Within transition-state theory on optB88-vdW//r2SCAN+rVV10, the reaction [C6H6N]* + LaCp3 → C5H5* + [C6H6N]La(C5H5)2 (LaCp3 = tris(cyclopentadienyl)lanthanum) at a full inhibitor layer of aniline (bound by aniline → C6H6N* + ½ H2; 4.5 per nm²) on bare TiN(100) (1.78 nm² cell, gas at 10 Pa) (remark: not checked against measurements; an inhibitor lifts off the surface, over an unknown barrier; from a constrained structure, not a true saddle; its electronic state is in doubt; with estimated vibrations) is found to have a log10 of the rate constant of the reaction from the adsorbed state in s⁻¹ (250 °C) of -15.6. The reaction [C4H9S]* + MoCl5 → Cl* + [C4H9S]MoCl4 at a full inhibitor layer of butanethiol (bound by BuSH + OH* → C4H9S* + H2O; 5.7 per nm²) on native oxide of Co metal (wurtzite CoO(0001) model, 5.7 bridging OH groups per nm²) (10 Pa gas pressure, 1.40 nm² cell) was studied in transition-state theory on HSE06-D3(BJ)//r2SCAN+rVV10 (remark: not checked against measurements; from a constrained structure, not a true saddle; its electronic state is in doubt; the top may be a constrained point on the way into the layer; with estimated vibrations), where its log10 of the rate constant of the reaction from the adsorbed state in s⁻¹ (400 °C) equals -4.5 and its log10 of the reaction probability per collision (400 °C) equals -19.8. Within transition-state theory on optB88-vdW//r2SCAN+rVV10, the reaction [C4H9S]* + MoO2(acac)2 → acac* + [C4H9S]MoO2(acac) (MoO2(acac)2 = bis(acetylacetonato)dioxomolybdenum) at a full inhibitor layer of butanethiol (bound by BuSH → C4H9S* + ½ H2; 6.1 per nm²), less one molecule per cell, on clean (110) facet of W (10 Pa gas pressure, 1.48 nm² cell) (remark: not checked against measurements; from a constrained structure, not a true saddle; its electronic state is in doubt; the reference layer relaxed to a lower form; with estimated vibrations) is found to have a log10 of the rate constant of the reaction from the adsorbed state in s⁻¹ (250 °C) of -29.4. Within transition-state theory on optB88-vdW//r2SCAN+rVV10, the reaction O-[C3H9Si]* + InCp → O-In* + [C3H9Si]C5H5 (InCp = (cyclopentadienyl)indium) at a full inhibitor layer of (dimethylamino)trimethylsilane (bound by SiMe3(NMe2) + H* → SiC3H9* + C2H7N; 2.5 per nm²) on amorphous HfO2 with 6.7 OH per nm² (1.19 nm² cell, gas at 10 Pa) (remark: not checked against measurements; a higher saddle may lie on the way; from a constrained structure, not a true saddle; one patch of a glass that a learned potential made; with estimated vibrations) is found to have a log10 of the rate constant of the reaction from the adsorbed state in s⁻¹ (250 °C) of -13.6. The reaction [C6H6N]* + HfCp2Me2 → Me* + [C6H6N]Hf(C5H5)2Me* (HfCp2Me2 = bis(cyclopentadienyl)dimethylhafnium) at a full inhibitor layer of aniline (bound by aniline → C6H6N* + ½ H2; 1.9 per nm²), less one molecule per cell, on clean (0001) facet of Ru (10 Pa gas pressure, 1.57 nm² cell) was studied in transition-state theory on optB88-vdW//r2SCAN+rVV10 (remark: not checked against measurements; from a constrained structure, not a true saddle; with estimated vibrations), where its log10 of the rate constant of the reaction from the adsorbed state in s⁻¹ (250 °C) equals 7.5. The reaction [C4H9O3P]H* + Ru(EtCp)(dmpd) → [C4H9O3P]Ru(EtCp)* + Hdmpd (Ru(EtCp)(dmpd) = (2,4-dimethylpentadienyl)(ethylcyclopentadienyl)ruthenium) at a full inhibitor layer of butylphosphonic acid (bound by BuPO3H2 + OH* → PC4H10O3* + H2O; 0.7 per nm²) on methylated amorphous SiO2 (a model of SiOCH), with 2.8 Si-CH3 and 1.4 OH per nm² (1.45 nm² cell, gas at 10 Pa) was studied in transition-state theory on HSE06-D3(BJ)//r2SCAN+rVV10 (remark: not checked against measurements; from a constrained structure, not a true saddle; one patch of a glass that a learned potential made; the slab may have a lower form; the top may be a constrained point on the way into the layer; with estimated vibrations), where its log10 of the rate constant of the reaction from the adsorbed state in s⁻¹ (250 °C) equals -2.7, its log10 of the reverse rate constant in s⁻¹ (250 °C) equals 4.5 and its log10 of the reaction probability per collision (250 °C) equals -13.4. The reaction SiMe2Cl2 → SiMe2Cl* + Cl* (SiMe2Cl2 = dichlorodimethylsilane) on clean (111) facet of Cu (10 Pa gas pressure, 0.88 nm² cell) was studied in transition-state theory on rev-vdW-DF2//r2SCAN+rVV10 (remark: this method missed its lab check on sticking probabilities), where its log10 of the rate constant of the reaction from the adsorbed state in s⁻¹ (250 °C) equals 3.6. Within transition-state theory on ωB97M-V//r2SCAN+rVV10, the reaction N-[C6H12BO2]* + Hf(NMe2)4 → N-Hf(NMe2)3* + [C6H12BO2]NMe2 (Hf(NMe2)4 = tetrakis(dimethylamido)hafnium) at a full inhibitor layer of pinacolborane (bound by HBpin + H* → BC6H12O2* + H2; 1.7 per nm²), less one molecule per cell, on a-Si3N4 with 4.3 NH2/nm² and 4.3 NH/nm² (10 Pa gas pressure, 1.16 nm² cell) (remark: not checked against measurements; crowded by its periodic images; its edge-sharing tetrahedra may be unusually reactive; one patch of a glass that a learned potential made; the slab has a lower form; with estimated vibrations) is found to have a log10 of the rate constant of the reaction from the adsorbed state in s⁻¹ (250 °C) of -10.2. The reaction O-H* + AlMe2(OiPr) → O-AlMe2* + iPrOH (AlMe2(OiPr) = isopropoxodimethylaluminium) at a full inhibitor layer of aniline (bound by aniline + OH* → C6H6N* + H2O; 4.5 per nm²), less one molecule per cell, on a-Al2O3 with a surface OH coverage of 7.2 per nm² (10 Pa gas pressure, 1.11 nm² cell) was studied in transition-state theory on ωB97M-V//r2SCAN+rVV10 (remark: not checked against measurements; from a constrained structure, not a true saddle; one patch of a glass that a learned potential made; the slab has a lower form; the top may be a constrained point on the way into the layer; with estimated vibrations), where its log10 of the rate constant of the reaction from the adsorbed state in s⁻¹ (250 °C) equals 2.3. The reaction Hf(NMe2)4 → C8H23HfN4* + H* (by C-H scission; Hf(NMe2)4 = tetrakis(dimethylamido)hafnium) at a full inhibitor layer of butanethiol (bound by BuSH → C4H9S* + ½ H2; 7.0 per nm²) on bare Rh(111) (0.99 nm² cell, gas at 10 Pa) was studied in transition-state theory on optB88-vdW//r2SCAN+rVV10 (remark: not checked against measurements; a surface atom is drawn up, over an unknown barrier; from a constrained structure, not a true saddle; its electronic state is in doubt; r2SCAN+rVV10's magnetism here may be an artefact; with estimated vibrations), where its log10 of the rate constant of the reaction from the adsorbed state in s⁻¹ (250 °C) equals -61.9.